Computed values

r²SCAN gives the (11-24) surface of Sr2Pb (P63/mmc) a surface energy of 0.6 J m⁻². r²SCAN gives the (132) surface of Cd2InAsS2 (Imm2) a surface energy of 0.5 J m⁻². r²SCAN gives the (110) surface of LiCaCuGeS4 (Pc) a surface energy of 0.4 J m⁻². r²SCAN predicts that the (111) surface of Be2Si5N8 (P-42m) (remark: may be polar) has a surface energy of 3.1 J m⁻². r²SCAN predicts that the (100) surface of TaNiIr (Pnma) (nonmagnetic calculation) has a surface energy of 2.4 J m⁻². r²SCAN predicts that the (121) surface of Cr4AlB4 (Immm) has a surface energy of 2.6 J m⁻². GGA-PBEsol gives the (114) surface of V2Mo3H (I-4m2) a surface energy of 3.0 J m⁻². r²SCAN predicts that the (11-1) surface of M'-type yttrium orthotantalate has a surface energy of 1.0 J m⁻². r²SCAN gives the (111) surface of Cs2ZrTe3 (Cmcm) a surface energy of 0.2 J m⁻². r²SCAN gives the (0001) surface of K3GaO3 (P6_3/m) a surface energy of 0.2 J m⁻². r²SCAN predicts that the (112) surface of SrAcGaTiO6 (P4_2/mmc) has a surface energy of 1.6 J m⁻². r²SCAN gives the (0001) surface of Pt7Al3O6 (P-3m1) a surface energy of 1.4 J m⁻². r²SCAN gives the (100) surface of Bi8TiF6 (P4/nmm) (remark: perhaps lowered by a distortion) a surface energy of 0.1 J m⁻². r²SCAN gives the (010) surface of LaGa3O6 (C2/c) a surface energy of 1.1 J m⁻². r²SCAN gives the (110) surface of Ta3Os (P4/mmm) a surface energy of 2.9 J m⁻². r²SCAN gives the (011) surface of Na2BiSbS4 (P2_1/m) a surface energy of 0.3 J m⁻². r²SCAN predicts that the (010) surface of Ca5Ga2Sb6 (Pbam) has a surface energy of 0.6 J m⁻². GGA-PBEsol predicts that the (20-1) surface of Nb5TcNi2B6 (Cm) (nonmagnetic calculation) has a surface energy of 3.5 J m⁻². LDA predicts that the (310) surface of antiperovskite Ti3TlN has a surface energy of 2.3 J m⁻². GGA-PBEsol predicts that the (213) surface of Pd2CuGa (I4/mmm) has a surface energy of 1.7 J m⁻². r²SCAN predicts that the (210) surface of zinc-blende GeSi has a surface energy of 1.4 J m⁻². r2SCAN+rVV10 gives the (210) surface of MgCd3Se4 (P-43m) a surface energy of 0.6 J m⁻². r2SCAN+rVV10 predicts that the (11-22) surface of KLaCd2Te2S2 (P-3m1) has a surface energy of 0.6 J m⁻². r²SCAN gives the (10-17) surface of Zn4In3AlP4Te4 (R3m) (remark: may be polar) a surface energy of 0.7 J m⁻². r²SCAN predicts that the (101) surface of YAg2Zn2V3O12 (I4_1/acd) has a surface energy of 0.8 J m⁻². r²SCAN predicts that the (112) surface of CuNi6O12 (I4_1/amd) has a surface energy of 1.2 J m⁻². r2SCAN+rVV10 predicts that the (001) surface of KZnGaAs2 (Pnma) has a surface energy of 0.6 J m⁻². r²SCAN gives the (110) surface of TlTaO3 (Fd-3m) (remark: may be polar) a surface energy of 1.3 J m⁻². r2SCAN+rVV10 gives the (101) surface of Zr2Co2SnTe (P-4m2) (nonmagnetic calculation) (remark: may be polar) a surface energy of 2.0 J m⁻². r²SCAN gives the (100) surface of AlSi2ON3 (P2_1/m) a surface energy of 1.8 J m⁻². r²SCAN predicts that the (111) surface of Na3BeF5 (I4/mcm) (remark: perhaps lowered by a distortion) has a surface energy of 0.5 J m⁻². r²SCAN predicts that the (01-12) surface of Ta5Nb3O12 (R-3) has a surface energy of 1.1 J m⁻².